Simulation summary

cubic IrV2Ti (F-43m, cubic)
functional: PET-OMat-S (machine-learned potential)
shear modulus (Hill average): 76.70 GPa
Young's modulus (Hill average): 204.2 GPa
elastic constant C11: 346.5 GPa
elastic constant C12: 129.6 GPa
elastic constant C44: 60.65 GPa
Poisson's ratio (Hill average): 0.331